First-principles data

[LAK on r²SCAN geometries] chlorine-doped cubic SrTiO3 (space group Pm-3m), 1.23% O-site substitution, 6.2×10²⁰ cm⁻³, periodic dopants in charge state q = 0, undoped lattice parameters from r2SCAN, w/o SOC (remark: the same calculation in HSE06 missed its lab check; forms that distort the whole host were lower): Drude effective mass of the dopant-free host with as many conduction electrons, modelled with rigid bands = 0.748 m_0, unscreened plasma frequency ħω_p (rigid-band model of the undoped host, same electron density) = 1.07 eV
[HSE06 on r²SCAN geometries] BAs (F-43m) with Te replacing 1.56% of the As atoms (5.7×10²⁰ cm⁻³), periodic dopants in charge state q = 0, undoped lattice parameters from r2SCAN, w/o SOC (remark: this method missed its lab check): Drude effective mass of the dopant-free host with as many conduction electrons, modelled with rigid bands = 0.325 m_0, unscreened plasma frequency ħω_p (rigid-band model of the undoped host, same electron density) = 1.56 eV